Calculations on the P(In)-P(In) complex in zinc-blende InP [F-43m] (charge +2, Cs symmetry, local vibrational mode: the 9th highest of 12 found about its light atoms, in a phonon gap) with r²SCAN (remark: its lab check passed, but had no case like this; the defect has a further local mode, which wasn't calculated; further local modes may be missing; may depend on the cell's size and k-points) yield a harmonic wavenumber of 198 cm-1.

Calculations on the band of the Ru-C stretch of CH bonded to two C and Ru (mixed with the skeletal bend at CH bonded to two C and Ru; the higher in wavenumber of 2 such; one mode per cell) at the reacting site after the step RuCp2 → Ru(C5H5)* + C5H5* on pristine Ru(0001) slab (1.0 nm² surface cell) with rev-vdW-DF2 (remark: such values missed their lab check in r2SCAN+rVV10; the product may have lower forms) yield a harmonic wavenumber of 383 cm-1.